InGa2Sb3 (space group C2/m) by BLYP (remark: doubtful: it includes the strain energy of another functional's geometry) → formation energy -0.11 eV atom⁻¹
LuAl2Si2 (space group P-3m1), +1.6% biaxial strain in the (0001) plane by HSE06 hybrid DFT → lowest q = 0 optical phonon frequency ν_opt (minus sign if imaginary) 148.8 cm⁻¹
Zr4AuCu (space group Cmmm) by r2SCAN meta-GGA (remark: without LO-TO splitting) → highest optical phonon frequency at Γ 214 cm⁻¹
YAlO3 (space group R32) by GGA-PBEsol (remark: without LO-TO splitting) → highest optical phonon frequency at Γ 694 cm⁻¹